Simulation summary

- CaCoNi2Ga4 (11-20) (No. 166), thickness t = 8.0 Å: PBEsol electronic DOS in a window of about ±0.2 eV centered on the Fermi energy 0.591 states/eV per atom
- Pt7Al (No. 225), neutral vacant aluminum site, 32-atom simulation cell: rSCAN electronic DOS in a window of about ±0.4 eV centered on the Fermi energy 0.981 states/eV per atom
- CsB3H3 (Fm-3m), C substituting for B, 1 in 24: LDA (remark: doubtful: it includes the strain energy of another functional's geometry) energy of substitution 2.49 eV
- BaCuO4 (P-1): r2SCAN (remark: doubtful) mh* (harmonic average over directions) 2.783 mₑ
- scheelite-type LiBiF4 (001), thickness t = 11.2 Å: optPBE-vdW ionization potential (IP) 8.03 eV
- Ti3Ta4SiC4 (P3m1), neutral Ti vacancy (site 2 of 3), 48-atom cell, from the pure elements: r²SCAN+SOC (remark: doubtful: it includes the strain energy of another functional's geometry) energy of formation 4.59 eV
- YNbNi2Sn2 (R3m), Ca substituting for Y, 1 in 4: optB88-vdW energy of substitution 0.99 eV
- Y4SnC2Bi (11-20) (No. 187), thickness t = 7.2 Å: PBEsol surface energy σ 1.18 J m⁻²
- IrAl2 (No. 63): r2SCAN E_form -0.90 eV per atom
- Sc4Pt2AgZn (11-20) (No. 166), thickness t = 7.0 Å: PBEsol surface energy σ 1.33 J m⁻²
- TiMoB4 (No. 191), carbon substitutional on boron, 1/16 substitution: PBEsol energy of substitution 2.09 eV
- PdNiGeSi (100) (No. 31), thickness t = 8.3 Å: PET-OMat-S (machine-learned potential) surface energy σ 1.20 J m⁻²
- BaSr3Pd2Au (R3m): PET-OMAD-S (machine-learned potential) cell volume per atom 29.8 Å3/atom
- β-MoB2, nitrogen substitutional on boron (site 2 of 2), 1/16 substitution: r2SCAN a-axis length 2.973 Å, c lattice constant 21.41 Å, average distance from the dopant site to its 3 nearest neighbors 1.672 Å, change in cell volume per atom -0.141 %
- YFe2GeP (100) (No. 107), thickness t = 5.8 Å: LDA (remark: doubtful) surface energy σ 2.52 J m⁻²
- Ag3AuHg4S4 (No. 2): MACE-MPA-0 (machine-learned potential) Debye temperature ΘD from the average sound velocity 90.64 K
- BaMgF4, (010)-oriented slab, ~7 Å thick: HISS calculated energy gap 9.75 eV
- NbW3Ni4Ge4 (No. 6): PBEsol electronic DOS in a window of about ±0.4 eV centered on the Fermi energy 0.480 states/eV per atom, alloy formation enthalpy from the Pnma parent compounds NbNiGe and WNiGe -8.141 meV/atom
- ScIrO4 (P21/c), (001) surface, 7.0 Å film: HISS calculated minimum direct band gap 1.028 eV
- WCrB2 (No. 109): PBEsol+DMFT largest long-lived d-shell local moment in the paramagnetic state 0.249 μB, largest unscreened (instantaneous) d-shell local moment 1.891 μB, quasiparticle mass enhancement 1.197
- Na4OI2 (100) (No. 139), thickness t = 9.3 Å: PBEsol surface energy σ 0.27 J m⁻²
- scheelite-type SrWO4 (101), thickness t = 4.9 Å: vdW-DF-C09 (remark: doubtful: it includes the strain energy of another functional's geometry) surface energy σ 0.74 J m⁻²
- MgAl2GeN4 (No. 6), sulfur substitutional on nitrogen (next to 1 Al, 1 Ge and 2 Mg), 1/16 substitution: r2SCAN a-axis length 5.162 Å, length of lattice vector b 3.188 Å, c lattice constant 5.604 Å, average distance from the dopant site to its 4 nearest neighbors 2.283 Å, change in cell volume per atom 4.225 %
- CuAl2O4 (No. 141): r2SCAN (remark: doubtful: it relaxed to a cell whose proportions differ from the given one's by over 8%) electronic DOS in a window of about ±0.4 eV centered on the Fermi energy 0.137 states/eV per atom, spin polarization near the Fermi level -90.97 %, largest local spin magnetic moment μ_spin 0.711 μB
- FePdNi4 (C2/m), (100) surface, 11.3 Å film: HSEsol WF 4.34 eV
- Ti4SiC2As (11-20) (No. 187), thickness t = 6.2 Å: vdW-DF3-opt1 (remark: doubtful: it includes the strain energy of another functional's geometry) surface energy σ 2.45 J m⁻²
- In2Ga2N3As (Cm): PBEsol electronic DOS in a window of about ±0.2 eV centered on the Fermi energy 0.114 states/eV per atom, polycrystalline shear modulus in the Voigt-Reuss-Hill approximation 44.12 GPa, Hill-averaged Young's modulus 116.5 GPa, νH 0.321, Vickers hardness predicted by an empirical model 6.662 GPa, polycrystalline longitudinal sound velocity 5.130 km s⁻¹
- NiF5 (No. 15): rev-vdW-DF2 cell volume per atom 11.2 Å3/atom
- Sc3Ag4Ge2 (No. 157): r2SCAN electronic DOS in a window of about ±0.4 eV centered on the Fermi energy 0.442 states/eV per atom
- BaAu2Sn2 (No. 129): vdW-DF3-opt2 (remark: doubtful) electronic DOS in a window of about ±0.2 eV centered on the Fermi energy 0.485 states/eV per atom
- Hf4Zr3N7 (No. 12), neutral oxygen interstitial defect, 42-atom cell, chemical potentials of the pure elements: N12 (remark: doubtful: it includes the strain energy of another functional's geometry) energy of formation -0.99 eV
- Zr3CN (No. 160), titanium substitutional on zirconium (next to 3 N), 1/21 substitution: PBEsol energy of substitution 0.14 eV